First-principles data

r2SCAN+rVV10 predicts that VC10N2H8F3 (I222) has a field gradient Vzz (N) of -6.83 ×10²¹ V/m², a field gradient's asymmetry (N) of 0.18, a quadrupole coupling size (N) of 3.37 MHz, a highest NQR line (N) of 2.68 MHz, a field gradient Vzz (V) of 10.3 ×10²¹ V/m² and a field gradient's asymmetry (V) of 0.94. r2SCAN+rVV10 predicts that BaAu2F12 (P-4m2) has a field gradient Vzz (Ba) of -3.12 ×10²¹ V/m², a field gradient's asymmetry (Ba) of 0.00, a quadrupole coupling size (Ba) of 17.8 MHz and a highest NQR line (Ba) of 8.90 MHz.